Calculated properties

Crystal  System  Functional  Remark  Core-level Al 2p3/2 binding-energy shift (relative to Al bonded to 4 Cl in gaseous Al2Cl6) [eV]
hydroxylated α-Al2O3 (0001) facet with bridge-bonded OH at a surface concentration of 15.3/nm²  Al atom (bonded to 3 Cl, and to 3 O of the surface) of intact adsorbed Al2Cl6, adsorbate coverage of 0.73 per nm²  PBEsol ΔSCF on r2SCAN+rVV10 geometries  not checked against measurements; partly dissociated, with a bond stretched by over 18%  -3.55